| crystal | space group | case | method | formation energy [eV] |
|---|---|---|---|---|
| monoclinic Mg2Zn4S3Se3 | Cm | neutral S vacancy (site 1 of 3), 24-atom supercell, elemental reference states | PBEsol | 3.79 |